titanite-type CaSi<sub>2</sub>O<sub>5</sub> | HSE06 | ε<sub>∞</sub>: 3.02 | refractive index: 1.74 | double refraction: 0.046 | normal-incidence reflectance below the band gap: 0.073 | electronic polarizability: 7.72 Å³ per formula unit
Sr2LaCu2GaO7 (Ima2) | HSE06 | ε<sub>∞</sub>: 4.22 | refractive index: 2.05 | double refraction: 0.150 | normal-incidence reflectance below the band gap: 0.119 | electronic polarizability: 21.7 Å³ per formula unit
Zr<sub>2</sub>Ni<sub>2</sub>Sn (P4<sub>2</sub>/mnm, tetragonal) | r2SCAN | average phonon frequency of the Zr atoms: 154 cm^-1 | average phonon frequency of the Ni atoms: 168 cm^-1 | average phonon frequency of the Sn atoms: 127 cm^-1
LuSF (R-3m, rhombohedral), holes | r²SCAN + spin-orbit coupling | thermopower at 600 K for a doping level of 1e+18 cm⁻³: 607 μV/K | thermopower at 600 K for a doping level of 1e+19 cm⁻³: 411 μV/K | thermopower at 600 K for a doping level of 1e+20 cm⁻³: 230 μV/K | thermopower at 600 K for a doping level of 1e+21 cm⁻³: 84 μV/K